Calculated properties

Ru at the Σ19 (116)[1-10] symmetric tilt grain boundary in bcc Mo, substituting for Mo 0.9 Å from the boundary plane, one solute atom per 0.61 nm²
functional: r2SCAN
remark: this method missed its lab check
segregation energy relative to a substitutional site in bulk Mo (negative = favorable segregation): -1.04 eV